Computed values

Within r2SCAN+rVV10, tBuCOOH adsorbed on α-cristobalite SiO2(101) with 4.9 single silanols per nm² (non-dissociative adsorption, θ = 0.61 nm⁻²) is found to have a shortest H···O hydrogen-bond distance (surface O-H donor) of 1.68 Å, a largest change in C–O bond distance upon adsorption of -0.043 Å and a largest change in O–H bond distance upon adsorption of 0.025 Å.

Within r2SCAN+rVV10, PCl3 on amorphous Al2O3 with 7.2 OH/nm² (non-dissociative adsorption, θ = 0.90 nm⁻²) (remark: one small patch, and a learned potential made the glass; the surface is metastable, as it has a lower form; at best metastable, as a reacted form is lower in r2SCAN+rVV10) is found to have a minimum H-bond length, surface O-H···Cl (H···acceptor distance) of 2.52 Å and a largest change in P–Cl bond distance upon adsorption of 0.088 Å.